First-principles data

Rb3PS4 (#62) was studied in r2SCAN+rVV10, where its mean on site force constant (Rb) equals 32 N/m, its mean on site force constant (P) equals 371 N/m and its mean on site force constant (S) equals 130 N/m.
Within r2SCAN+rVV10, Cs2Mn3S4 (Ibam) is found to have a mean on site force constant (Cs) of 33 N/m, a mean on site force constant (Mn) of 122 N/m and a mean on site force constant (S) of 110 N/m.
ZnFrI3 (#36) was studied in r2SCAN+rVV10, where its mean on site force constant (Fr) equals 17 N/m, its mean on site force constant (Zn) equals 89 N/m and its mean on site force constant (I) equals 54 N/m.
Within r2SCAN+rVV10, K3AsSe3 (#198) is found to have a mean on site force constant (K) of 32 N/m, a mean on site force constant (As) of 155 N/m and a mean on site force constant (Se) of 79 N/m.
Within r²SCAN, GdNa2Cl5 (#62) is found to have a mean on site force constant (Na) of 16 N/m, a mean on site force constant (Gd) of 156 N/m and a mean on site force constant (Cl) of 59 N/m.
Within r²SCAN, CdLaSbO (#129) is found to have a mean on site force constant (La) of 133 N/m, a mean on site force constant (Cd) of 71 N/m, a mean on site force constant (Sb) of 95 N/m and a mean on site force constant (O) of 99 N/m.
K2NiF4-type MgK2F4 was studied in r²SCAN, where its mean on site force constant (K) equals 49 N/m, its mean on site force constant (Mg) equals 209 N/m and its mean on site force constant (F) equals 89 N/m.
MnLi2Br4 (#65) was studied in r2SCAN+U, where its mean on site force constant (Li) equals 17 N/m, its mean on site force constant (Mn) equals 76 N/m and its mean on site force constant (Br) equals 52 N/m.
Within r²SCAN, Ta5S8 (P63/mmc) is found to have a mean on site force constant (Ta) of 294 N/m and a mean on site force constant (S) of 193 N/m.
NiLaSi2 (#63) was studied in r²SCAN, where its mean on site force constant (La) equals 138 N/m, its mean on site force constant (Ni) equals 135 N/m and its mean on site force constant (Si) equals 122 N/m.
Ba3La2C5O15F2 (#12) was studied in r²SCAN, where its mean on site force constant (Ba) equals 89 N/m, its mean on site force constant (La) equals 197 N/m, its mean on site force constant (C) equals 900 N/m, its mean on site force constant (O) equals 383 N/m and its mean on site force constant (F) equals 55 N/m.
Within r²SCAN, AlCaSiN3 (#4) is found to have a mean on site force constant (Ca) of 130 N/m, a mean on site force constant (Al) of 364 N/m, a mean on site force constant (Si) of 547 N/m and a mean on site force constant (N) of 341 N/m.